Simulation summary

We ran rev-vdW-DF2 on r2SCAN+rVV10 geometries on the reaction Al-O + H2S → Al-SH + H-O of one molecule with one Al-O bond in non-crystalline LaAlO$_{3}$ (for one 1.73 Å Al–O bond chosen for a low-energy transition state, attacked Al bonded to 4 O, leaving O bonded to 2 Al and 1 La at 114° and 138° to that bond) (remark: not checked against measurements; a learned potential made the glass; other bonds change too; the search is unsure in glasses with a metal; includes a lasting rearrangement of the glass) and found that its insertion energy of the intact molecule from the gas phase to a site beside the bond in the empty glass is 1.08 eV.

When the reaction As-Se + NH3 → As-NH2 + H-Se of one molecule with one As-Se bond in non-crystalline As$_{2}$Se$_{3}$ (single reaction site picked for a low TS: breaking bond 2.46 Å, first shell of attacked As 3 Se, first shell of leaving Se 2 As, angle at leaving atom 91°) is calculated with r2SCAN+rVV10 (remark: not checked against measurements; a learned potential made the glass), the insertion energy of the intact molecule from the gas phase to a site beside the bond in the empty glass is -0.30 eV.

We ran r2SCAN on r2SCAN+rVV10 geometries on the reaction Si-OH + HBr → Si-Br + H2O of one molecule with one Si-OH bond in amorphous Si$_{36}$O$_{75}$H$_{6}$ cell representing SiO$_{2}$ with one OH per six silicon atoms (attack at Si with 4 O nearest neighbors, breaking a typical 1.61 Å bond to O, which has 1 H and 1 Si as neighbors and a bond angle of 125°) (remark: not checked against measurements; the glass is a bond-switching model) and found that its insertion energy of the intact molecule from the gas phase to a site beside the bond in the empty glass is -0.05 eV.

We ran r2SCAN on r2SCAN+rVV10 geometries on the reaction Si-O + CH3OH → Si-OCH3 + H-O of one molecule with one Si-O bond in amorphous SiOCN with 11 at.% H (Si$_{40}$O$_{40}$N$_{18}$C$_{10}$H$_{14}$ model) (representative scissile bond of 1.64 Å, attacked Si center bearing 2 O and 2 C, departing O 2-fold coordinated by Si with a bond angle of 120°) (remark: not checked against measurements; the glass is a bond-switching model) and found that its insertion energy of the intact molecule from the gas phase to a site beside the bond in the empty glass is -0.41 eV.